Q: What does Boltzmann equation in r2SCAN, with Ca's mass set to 87.6 give for Ca2Al2O5 (Ima2, orthorhombic) (temperature: 300, mass of: Ca, mass: 87.6)?
A: The relative coherence contribution to the lattice thermal conductivity at 300 K (BTE, r2SCAN, one element's mass changed) is 13.35 %, the four-phonon scattering fraction for heat-carrying modes at 300 K from the Boltzmann transport equation with r2SCAN and an altered atomic mass for one element is 13.1 %, the mean free path above which phonons carry half of the heat at 300 K (Boltzmann transport equation, r²SCAN, altered mass for one element) is 48.9 nm, the lattice thermal conductivity along the a axis at 300 K from the Boltzmann transport equation in r2SCAN with the atomic mass of one element changed is 4.05 W/m·K, the phonon thermal conductivity along the b axis at T = 300 K from r²SCAN Boltzmann transport calculations with the mass of one atomic species modified is 4.76 W/m·K and the κ_L along c at 300 K (r2SCAN BTE, mass of one atomic species changed) is 5.96 W/m·K.

Task: estimate the r2SCAN result for Y4Co3Ga16 (P4/mmm, tetragonal).
Answer: K_0 97 GPa

Q: What does PBEsol give for the (131) surface plane of WMoB (Fmmm, orthorhombic)?
A: The surface energy σ is 3.44 J/m^2.

Q: What does r2SCAN give for the (111) surface plane of GdAuTe2 (C2/m, monoclinic)?
A: The surface energy σ is 0.16 J/m^2.

Q: What does LDA give for Cu7Zn9 (Pm-3m, cubic)?
A: The K_0 is 150 GPa.

Q: What does phonons alone in r2SCAN, at 300 K give for ErPtGe (Pnma, orthorhombic)?
A: The electron λ_mfp (300 K, r2SCAN) is 6.2 nm.

Q: What does r2SCAN give for Mg3CdS4 (Pmn2_1, orthorhombic) (temperature: 300, grain: 20)?
A: The lattice thermal conductivity along the most conductive direction at 300 K (BTE, r2SCAN) is 9.31 W/m·K, the κ_L (avg., isotopically pure, 300 K, r2SCAN-BTE) is 8.92 W/m·K, the τ_4ph⁻¹/τ_tot⁻¹ for heat-carrying modes (r2SCAN-BTE, T = 300 K) is 9.2 %, the κ-weighted median phonon MFP (r2SCAN, BTE, 300 K) is 126.8 nm, the r2SCAN phonon thermal conductivity in the a direction at 300 K from Boltzmann transport theory is 9.09 W/m·K and the r2SCAN lattice thermal conductivity κ_L in the b direction at 300 K from the phonon Boltzmann equation is 7.62 W/m·K.

Q: What does isotropic Eliashberg theory in r2SCAN give for Zr4AlGe (I422)?
A: The isotropic Eliashberg T_c is 0.3 K.